Simulation summary

[r2SCAN+rVV10] Si(100)-(2×1), with one H on each dimer atom, band of the Si-H stretch of SiH bonded to three Si (the higher in wavenumber of 2 such; one mode per cell) at the reacting site after the step Si-H* + Hf(NEt2)4 → Si-Hf(NEt2)3* + HNEt2, 1.2 nm² cell (remark: not checked against measurements; the product may have lower forms): IR intensity per cell from the dynamic dipole normal to the surface = 12 km/mol
[r2SCAN+rVV10] alpha-cristobalite SiO2 (101) surface carrying 4.9 × 10¹⁴ single silanols/cm², band of the bend of OH bonded to Hf and Si (one mode per cell) at the reacting site after the step O-HfCl3* + HCOOH → O-HfCl2(O2CH)* + HCl (earlier: HfCl4 binds at O-H and loses Cl as HCl), 1.6 nm² cell (remark: not checked against measurements; the product may have lower forms): IR intensity per cell from the dynamic dipole normal to the surface = 130 km/mol
[DFT-PBEsol] clean AlN(10-10), band of the N-H stretch of NH bonded to Al and N (one mode per cell) at the reacting site after the step N2H4(g) → N2H3* + H* (at two bonded surface atoms (bare Al and bare N)), 1.2 nm² cell (remark: not checked against measurements; the product may have lower forms): IR intensity per cell from the dynamic dipole normal to the surface = 0.4 km/mol
[rev-vdW-DF2] hydroxylated (0001) surface of wurtzite ZnO with 5.6 bridging OH groups per nm², band of the Zn-O stretch of O bonded to Hf and Zn (mixed with the Zn-O stretch of OH bonded to Hf and Zn; one mode per cell) at the reacting site after the step O-H* + HfCl4 → O-HfCl3* + HCl, 1.1 nm² cell (remark: not checked against measurements; the slab has an unscreened polarization field; the product may have lower forms): IR intensity per cell from the dynamic dipole normal to the surface = 19 km/mol
[r2SCAN+rVV10] β-Si3N4(0001) with surface densities of 6.0 nm⁻² for OH and 6.0 nm⁻² for NH, band of the N-H stretch of hydrogen-bonded NH bonded to two Si (one mode per cell) at the reacting site before the step O-H* + SiMe3(NMe2) → O-SiMe3* + HNMe2, 1.5 nm² cell (remark: not checked against measurements): IR intensity per cell from the dynamic dipole normal to the surface = 10 km/mol
[rev-vdW-DF2] amorphous HfO2 surface with 6.7 OH groups per nm², band of the bend of OH bonded to two Hf (the 4th highest in wavenumber of 6 such; 2 modes per cell), 1.2 nm² cell (remark: not checked against measurements; one small patch, and a learned potential made the glass): IR intensity per cell from the dynamic dipole normal to the surface = 26 km/mol
[rev-vdW-DF2] (001) facet of monoclinic ZrO2 hydroxylated to 7.5 bridging OH sites per nm², band of the O-H stretch of hydrogen-bonded OH bonded to two Zr (the higher in wavenumber of 2 such; one mode per cell) at the reacting site after the step O-H* + MoO2Cl2 → O-MoO2Cl* + HCl, 1.1 nm² cell (remark: not checked against measurements; the product may have lower forms): IR intensity per cell from the dynamic dipole normal to the surface = 1.6 km/mol
[r2SCAN+rVV10] clean Al(111) surface, band of the symmetric Si-C stretch of CH3 bonded to Si (one mode per cell) at the reacting site after the step SiMe3(NMe2) → SiMe3* + NMe2*, 1.1 nm² cell (remark: not checked against measurements; the product may have lower forms): IR intensity per cell from the dynamic dipole normal to the surface = 8.9 km/mol
[DFT-PBEsol] Ge(001)-2×1 surface without adsorbates, band of the bend of SiH bonded to two Cl and Ge (the lower in wavenumber of 2 such; one mode per cell) at the reacting site after the step SiH2Cl2(g) → SiHCl2* + H* (at the two atoms of one dimer (bare Ge and bare Ge)), 2.6 nm² cell (remark: not checked against measurements; the product may have lower forms; rough, from few k-points): sum of the two in-plane components of the infrared intensity per cell = 120 km/mol
[DFT-PBEsol] clean Si0.75Ge0.25(001)-2×1, band of the scissor of PH2 bonded to Si (one mode per cell) at the reacting site after the step PH3(g) → PH2* + H* (at the two atoms of one dimer (bare Si and bare Si)), 2.4 nm² cell (remark: not checked against measurements; the product may have lower forms; rough, from few k-points): sum of the two in-plane components of the infrared intensity per cell = 34 km/mol
[DFT-PBEsol] Ru(0001) + 1/4 ML O (hcp hollows, 2×2), band of the antisymmetric C-H stretch of CH3 bonded to N (the higher in wavenumber of 2 such; one mode per cell) at the reacting site after the step SiMe3(NMe2) → SiMe3* + NMe2*, 1.0 nm² cell (remark: not checked against measurements; the product may have lower forms): IR intensity per cell from the dynamic dipole normal to the surface = 1.7 km/mol
[DFT-PBEsol] amorphous InGaZnO4 with 6.9 OH per nm², band of the skeletal bend at N bonded to two C and Si (mixed with the skeletal bend at Si bonded to two C, N and O; one mode per cell) at the reacting site before the step O-H* + O-SiMe2(NMe2)* → (O)2SiMe2* + HNMe2 (earlier: SiMe2(NMe2)2 binds at O-H and loses NMe2 as HNMe2), 1.2 nm² cell (remark: not checked against measurements; one small patch, and a learned potential made the glass): IR intensity per cell from the dynamic dipole normal to the surface = 7.4 km/mol
[r2SCAN+rVV10] clean Mo(110) surface, band of the umbrella of CH3 bonded to Mo and Si (mixed with the antisymmetric deformation of CH3 bonded to Mo and Si; 3 modes per cell) at the reacting site after the step SiHMe3 → SiMe3* + H*, 1.1 nm² cell (remark: not checked against measurements; the product may have lower forms): IR intensity per cell from the dynamic dipole normal to the surface = 2.8 km/mol
[rev-vdW-DF2] clean Rh(111) surface, band of the antisymmetric deformation of CH3 bonded to C (the higher in wavenumber of 2 such; one mode per cell) at the reacting site before the step Et* + H* → C2H6 (earlier: C2H6 dissociates at a bond to H), 1.0 nm² cell (remark: not checked against measurements): IR intensity per cell from the dynamic dipole normal to the surface = 0.6 km/mol
[r2SCAN+rVV10] hydroxylated bixbyite Y2O3(111) surface with 3.1 bridging OH/nm², band of the rock of CH3 bonded to Si (the 3rd highest in wavenumber of 3 such; one mode per cell) at the reacting site after the step O-H* + SiMe3(NMe2) → O-SiMe3* + HNMe2, 1.9 nm² cell (remark: not checked against measurements; the product may have lower forms): IR intensity per cell from the dynamic dipole normal to the surface = 0.0 km/mol
[DFT-PBEsol] clean Ir(111) surface, band of the Ir-H stretch of IrH bonded to 9 Ir (one mode per cell) at the reacting site before the step Et* + H* → C2H6 (earlier: C2H6 dissociates at a bond to H), 1.0 nm² cell (remark: not checked against measurements): IR intensity per cell from the dynamic dipole normal to the surface = 0.3 km/mol